DFT results

Crystal, System, Theory, Remark, Ground-state intrinsic atomic orbital (IAO) charge on the oxygen atom [e]
Al2O3 on Al0.25Ga0.75N(0001), O atom (bonded to 3 Al at 1.79 to 1.83 Å; 3.2 Å from the defect's centre; 2.9 Å into the amorphous Al2O3 from the interface at the Ga face (0001) of Al0.25Ga0.75N) at a Ga dangling bond (backed by three N) with added F (charge 0; 0.2 Å into the Al0.25Ga0.75N from the interface at the Ga face (0001) of Al0.25Ga0.75N) in a stack, DFT-HSE06, one small model of the interface; the glass has partly ordered, -0.89
amorphous Al2O3 on amorphous InGaZnO4, "O atom (bonded to 1 Ga at 1.81 Å, 1 Zn at 1.91 Å and 1 In at 2.21 Å; 5.6 Å from the defect's centre; 1.7 Å into the amorphous InGaZnO4 from the interface) at an O vacancy with added 2 H (charge +4; 1.9 Å into the amorphous InGaZnO4 from the interface) in a stack", DFT-HSE06, one small model of the interface; includes a wider rearrangement of the stack; atoms move off their sites; the passivant doesn't stay bonded at the defect, -0.95
amorphous InGaZnO4 with an amorphous SiO2 overlayer, O atom (bonded to 1 O at 1.45 Å and 2 Ga at 2.00 to 2.15 Å; 3.5 Å from the defect's centre; 5.2 Å into the amorphous InGaZnO4 from the interface) at a Ga vacancy with added 2 H (charge +1; 2.1 Å into the amorphous InGaZnO4 from the interface) in a stack, DFT-HSE06, one small model of the interface; includes a wider rearrangement of the stack; an unsure alignment; atoms move off their sites, -0.39